Simulation summary

compound, case, method, remark, log10 of the forward rate constant in s⁻¹ (200 °C), log10 of the forward rate constant in s⁻¹ (300 °C), log10 of the forward rate constant in s⁻¹ (400 °C), "log10 of the backward rate constant in s⁻¹ (300 °C, per site at unit coverages)"
Ir(CH3C(O)CC(CH3)O)(acac)(ads) → Ir(acac)(ads) + CH3C(O)CC(CH3)O(ads) on Ir(211), acac: acetylacetonate, harmonic transition-state theory on optB88-vdW//rev-vdW-DF2, the same calculation in rev-vdW-DF2 missed its lab check on barriers, 2.7, 4.3, 5.4, 3.2
the reaction HCOOH* → HCOO* + H* on Mo(110) precovered with 10.7 F per nm², 1.12 nm² cell, harmonic transition-state theory on optB88-vdW//rev-vdW-DF2, "the same calculation in rev-vdW-DF2 missed its lab check on clean surfaces' barriers; the layer rearranges into a higher form than its reference, and a lower one may exist; the layer has a lower arrangement that the search missed; the barrier may be too high, as the path starts above the reactants' lowest state", 6.7, 8.0, 8.9, -1.1